DFT results

| Crystal | Space group | Method | Result |
|---|---|---|---|
| Ba8I4PSb3 | R-3m | r2SCAN+rVV10 | shortest Ba–P distance 3.26 Å; shortest Ba–Sb distance 3.39 Å; shortest Ba–I distance 3.68 Å |
| La2ThPaN4 | P2/m | r2SCAN meta-GGA | shortest Pa–N distance 2.35 Å; shortest Th–N distance 2.51 Å; shortest La–N distance 2.67 Å |
| CoHf2Rh | P4/mmm | r2SCAN meta-GGA | shortest Hf–Co distance 2.75 Å; shortest Hf–Rh distance 2.81 Å |
| C17H12ClNO5 | P-1 | r2SCAN+rVV10 | shortest C–H distance 1.08 Å; shortest C–O distance 1.21 Å; C–C nearest-neighbor distance 1.37 Å; shortest C–N distance 1.38 Å; shortest C–Cl distance 1.74 Å |
| Co14FeGe | P4/mmm | r2SCAN meta-GGA | Co–Co nearest-neighbor distance 2.46 Å; shortest Co–Ge distance 2.49 Å; shortest Fe–Co distance 2.49 Å |
| Co2La3Zn4 | C2/m | r2SCAN meta-GGA | shortest Co–Zn distance 2.48 Å; shortest La–Co distance 3.09 Å; shortest La–Zn distance 3.11 Å |
| HgRbSiTe3 | C2/m | r2SCAN+rVV10 | Si–Si nearest-neighbor distance 2.34 Å; shortest Si–Te distance 2.48 Å; shortest Hg–Te distance 2.72 Å; shortest Rb–Te distance 3.62 Å |
| O2Sc2Sn | I4/mmm | r2SCAN meta-GGA | shortest Sc–O distance 2.06 Å; shortest Sc–Sn distance 3.43 Å |
| Cs4ICl3 | Cmmm | r2SCAN+rVV10 | shortest Cs–Cl distance 3.42 Å; shortest Cs–I distance 3.70 Å |
| Bi2Hf6W | P-62m | r2SCAN meta-GGA | shortest Hf–W distance 2.70 Å; shortest Hf–Bi distance 3.03 Å |
| AuGa4Zn | P222 | r2SCAN meta-GGA | shortest Zn–Ga distance 2.51 Å; Ga–Ga nearest-neighbor distance 2.65 Å; shortest Au–Ga distance 2.69 Å |
| BaCa2Cu3O9SrTl | Pm | r2SCAN meta-GGA | shortest Cu–O distance 1.89 Å; shortest Tl–O distance 2.10 Å; shortest Ca–O distance 2.39 Å; shortest Sr–O distance 2.50 Å; shortest Ba–O distance 2.72 Å |
| Hf4NbPd3 | P4/mmm | r2SCAN meta-GGA | shortest Hf–Pd distance 2.87 Å; shortest Hf–Nb distance 2.93 Å |
| Ru2Rh | C2/m | r2SCAN meta-GGA | Ru–Ru nearest-neighbor distance 2.61 Å; shortest Ru–Rh distance 2.63 Å |
| Al2Tm3 | P4_2/mnm | r2SCAN meta-GGA | Al–Al nearest-neighbor distance 2.72 Å; shortest Tm–Al distance 3.01 Å |
| Ga2Y5Zn | I4/mcm | r2SCAN meta-GGA | Ga–Ga nearest-neighbor distance 2.57 Å; shortest Y–Ga distance 3.01 Å; shortest Y–Zn distance 3.19 Å |
| O12PRbS2Sb2 | P-1 | r2SCAN meta-GGA | shortest S–O distance 1.45 Å; shortest P–O distance 1.52 Å; shortest Sb–O distance 2.02 Å; shortest Rb–O distance 2.89 Å |
| BaIr2Sb2 | P21/m | r2SCAN meta-GGA | shortest Ir–Sb distance 2.66 Å; shortest Ba–Ir distance 3.21 Å |
| CsEuO8Se2 | R-3 | r2SCAN meta-GGA | shortest Se–O distance 1.62 Å; shortest Eu–O distance 2.32 Å; shortest Cs–O distance 3.25 Å |
| AgCu3Sr4 | Pmm2 | r2SCAN meta-GGA | Cu–Cu nearest-neighbor distance 2.51 Å; shortest Cu–Ag distance 2.66 Å; shortest Sr–Cu distance 3.11 Å; shortest Sr–Ag distance 3.26 Å |
| ordered Ba0.5Sr0.5Zn | P4/mmm | r2SCAN meta-GGA | shortest Sr–Zn distance 3.36 Å; shortest Ba–Zn distance 3.54 Å |
| orthorhombic perovskite F3KMn | Pnma | r2SCAN+U | shortest Mn–F distance 2.10 Å; shortest K–F distance 2.73 Å |
| F6NiPt | P-31c | r2SCAN+U | shortest Pt–F distance 1.95 Å; shortest Ni–F distance 2.00 Å |
| Au2MnPd4 | P1 | r2SCAN meta-GGA | shortest Mn–Pd distance 2.70 Å; shortest Pd–Au distance 2.74 Å |
| KNaBeH4 | P63 | r2SCAN meta-GGA | shortest Be–H distance 1.44 Å; shortest Na–H distance 2.20 Å; shortest K–H distance 2.72 Å |
| RaFeO2Br | Cmcm | r2SCAN+U | shortest Fe–O distance 1.95 Å; shortest Fe–Br distance 2.77 Å; shortest Ra–O distance 2.77 Å |
| FeLa3Sn | P4mm | r2SCAN meta-GGA | shortest La–Fe distance 2.26 Å; shortest La–Sn distance 3.68 Å |
| LaAgTeSe | R-3m | r2SCAN+rVV10 | shortest Ag–Te distance 2.88 Å; shortest La–Se distance 2.91 Å |
| BaZn2As2 | Fddd | r2SCAN+rVV10 | shortest Zn–As distance 2.50 Å; shortest Ba–As distance 3.30 Å |
| Sm3Ir2Si2 | Cmcm | r2SCAN meta-GGA | shortest Ir–Si distance 2.45 Å; shortest Sm–Ir distance 2.97 Å |
| TeY5Zn2 | I4/mcm | r2SCAN meta-GGA | shortest Y–Zn distance 2.97 Å; shortest Y–Te distance 3.16 Å |
| C16H12BrNO3 | P-1 | r2SCAN+rVV10 | shortest H–O distance 0.98 Å; shortest H–N distance 1.03 Å; shortest C–H distance 1.08 Å; shortest C–O distance 1.22 Å; C–C nearest-neighbor distance 1.38 Å; shortest C–Br distance 1.90 Å |